Simulation summary

When a C atom (in a molecule with no bond to the surface; bonded to 3 H and O; one of 3 alike) of intact adsorbed SiPh(OMe)3 on α-cristobalite SiO2(101) with 4.9 single silanols per nm² (coverage 0.61 per nm²) is calculated with HSE06 ΔSCF on r²SCAN+rVV10 geometries (remark: not checked against measurements), the core-level C 1s binding-energy shift (relative to C bonded to 3 H and O in gaseous SiPh(OMe)3) is 0.37 eV. When a C atom (in C3H9Si; bonded to 3 H and Si; one of 3 alike) of the adsorbed product of the step SiMe3(NMe2) → SiMe3* + NMe2* on bare (111)-oriented palladium surface (0.95 nm⁻² coverage) is calculated with r²SCAN ΔSCF on r²SCAN+rVV10 geometries (remark: not checked against measurements; the product may have lower forms), the C 1s binding energy plus the adsorbate-free surface's work function, minus the 1s binding energy of C bonded to 3 H and one Si in gas-phase Me3SiNMe2 is -1.04 eV, the initial-state shift ΔE_init(C 1s) relative to C bonded to 3 H and Si in a free SiMe3(NMe2) molecule, corrected by adding the work function of the slab without adsorbate is 1.17 eV and the relaxation contribution to the C 1s XPS chemical shift (referenced to C with 3 H and one Si as bonded neighbors in TMSDMA vapor, work function of the surface before adsorption added) is -2.21 eV. When a C atom (in CH3Ga; bonded to 3 H and Ga) of reacted GaMe3 (split into CH3Ga (on Ni and Si) and 2 × CH3 (on Si)) on clean NiSi(010) surface (indexed in Pnma with b as the shortest axis) (0.89 nm⁻² coverage) is calculated with r²SCAN ΔSCF on r²SCAN+rVV10 geometries (remark: not checked against measurements; the thin slab distorts; the surface is metastable, as it has a lower form; other products may be lower), the EB(C 1s) + Φ(adsorbate-free surface) − EB(C 1s, C bonded to 3 H and Ga in gas-phase GaMe3) is -1.36 eV, the initial-state part of the C 1s shift (relative to C bonded to 3 H and Ga in gaseous GaMe3, after adding the adsorbate-free surface's work function) is 0.86 eV and the final-state (screening) part of the C 1s shift (relative to C bonded to 3 H and Ga in gaseous GaMe3, after adding the adsorbate-free surface's work function) is -2.22 eV. When a C atom (in C9H17N2Zr; bonded to 3 H and N; one of 4 alike) of reacted ZrCp(NMe2)3 (split into C9H17N2Zr (on O and Zn) and C2H6N (on Ga)) on clean a-InGaZnO4 slab (0.86 nm⁻² coverage) is calculated with r²SCAN ΔSCF on r²SCAN+rVV10 geometries (remark: not checked against measurements; one small patch, and a learned potential made the glass; other products may be lower), the C 1s BE shift vs. C bonded to 3 H and N in ZrCp(NMe2)3(g) is 0.64 eV, the initial-state part of the C 1s shift (relative to C bonded to 3 H and N in gaseous ZrCp(NMe2)3) is 1.85 eV and the final-state (screening) part of the C 1s shift (relative to C bonded to 3 H and N in gaseous ZrCp(NMe2)3) is -1.21 eV. We ran PBEsol ΔSCF on r²SCAN+rVV10 geometries on a C atom (in C2F3O2; bonded to 3 F and C) of the adsorbed product of the step OH* + CF3COOH → O2CCF3* + H2O on hydroxylated α-Al2O3(0001), with 15.3 bridging OH per nm² (coverage 0.73 per nm²) (remark: not checked against measurements; the product may have lower forms) and found that its C 1s XPS chemical shift referenced to the C atom bonded to C and 3 F in the free CF3COOH molecule is -2.30 eV. When a C atom (in C5H5N; bonded to H, N and C, and to Si of the surface) of reacted pyridine (inserted into a surface Si-Si bond) on Si(100)-(2×1), with one F on each dimer atom (coverage 0.85 per nm²) is calculated with HSE06 ΔSCF on r²SCAN+rVV10 geometries (remark: not checked against measurements; other products may be lower), the core-level C 1s binding-energy shift (relative to C bonded to H, N and C in gaseous pyridine) is -0.04 eV. When the Cl–C complex (Cl(O)–C(O)) in monoclinic Ga2O3 (charge -1, on the O site with 4 Ga at 1.87 to 2.07 Å and the O site with 3 Ga at 1.84 to 1.94 Å, atom: C with 4 Ga at 1.88 to 1.95 Å, part of the defect) is calculated with HSE06 ΔSCF on r²SCAN geometries (remark: such values missed their lab check), the C 1s binding energy minus that of interstitial carbon in charge state +4 is -11.89 eV. When a C atom (in C2H6Si; bonded to 3 H and Si, and to Mo of the surface) of the adsorbed product of the step SiMe3* → SiMe2* + Me* (earlier: SiMe3(NMe2) dissociates at its bond to NMe2) on bare (110)-oriented molybdenum surface (0.89 nm⁻² coverage) is calculated with RPBE ΔSCF on r²SCAN+rVV10 geometries (remark: not checked against measurements; the product may have lower forms), the C 1s binding energy plus the adsorbate-free surface's work function, minus the 1s binding energy of C bonded to 3 H and one Si in gas-phase Me3SiNMe2 is -1.25 eV. When a C atom (bonded to 3 H and Si; C-Si 1.85 Å) of intact adsorbed SiMe2(NMe2)2 on bare, unpassivated (10-10) AlN (1.08 nm⁻² coverage) is calculated with PBEsol ΔSCF on r²SCAN+rVV10 geometries (remark: not checked against measurements; at best metastable, as a reacted form is lower), the C 1s core-level binding energy minus that of C bonded to 3 H and one Si in SiMe2(NMe2)2(g) is 0.33 eV. When a C atom (bonded to 3 H and C) of intact adsorbed Pt(MeCp)Me3 on bare (0001)-oriented ruthenium surface (0.99 nm⁻² coverage) is calculated with r²SCAN ΔSCF on r²SCAN+rVV10 geometries (remark: not checked against measurements; partly dissociated, with a bond stretched by over 18%; at best metastable, as a reacted form is lower), the core-level C 1s binding-energy shift (relative to C bonded to 3 H and C in gaseous Pt(MeCp)Me3, after adding the adsorbate-free surface's work function) is -0.76 eV, the initial-state part of the C 1s shift (relative to C bonded to 3 H and C in gaseous Pt(MeCp)Me3, after adding the adsorbate-free surface's work function) is 1.23 eV and the final-state (screening) part of the C 1s shift (relative to C bonded to 3 H and C in gaseous Pt(MeCp)Me3, after adding the adsorbate-free surface's work function) is -1.99 eV. We ran HSE06 ΔSCF on r²SCAN geometries on the C–Si complex (C(i)–Si(C)) in 4H-SiC (4H polytype, charge 0, on the C site with 4 Si at 1.89 Å, atom: C with 4 Si at 1.90 to 1.92 Å, 3.3 Å from the defect) (remark: such values missed their lab check) and found that its ΔEB(C 1s) relative to the same site in the perfect lattice is 0.27 eV and its C 1s core-level shift with respect to the site-averaged pristine bulk value is 0.30 eV. When a C atom (bonded to 2 H, C and S) of intact adsorbed EtSH on bare m-HfO2(001) surface (0.95 nm⁻² coverage) is calculated with r²SCAN ΔSCF on r²SCAN+rVV10 geometries (remark: not checked against measurements; the surface is metastable, as it has a lower form; at best metastable, as a reacted form is lower), the core-level C 1s binding-energy shift (relative to C bonded to 2 H, C and S in gaseous EtSH) is -0.54 eV, the initial-state part of the C 1s shift (relative to C bonded to 2 H, C and S in gaseous EtSH) is 0.79 eV and the final-state (screening) part of the C 1s shift (relative to C bonded to 2 H, C and S in gaseous EtSH) is -1.33 eV.